Calculated properties

## low-density amorphous InGaZnO₄ (5.53 g/cm³), Zn atom (neighbours O at 1.99, 2.01, 2.01 and 2.05 Å; nearest metal Ga at 2.87 Å; 1.87 Å from the defect) at an O vacancy (charge +1; the missing O was bonded to 1 In, 1 Ga and 1 Zn; nearest metals Ga at 1.7 Å, Zn at 1.9 Å, In at 2.3 Å, Ga at 2.8 Å and Ga at 3.3 Å)
LAK on r²SCAN geometries results
remark: a learned potential made the glass; this form is never the stable one in HSE06
spin-up minus spin-down s-electron count in the atomic PAW sphere: 0.009 electrons
p contribution to the atom's net spin in its projector augmented-wave (PAW) sphere: 0.022 electrons
local d spin magnetization in the PAW sphere: 0.023 electrons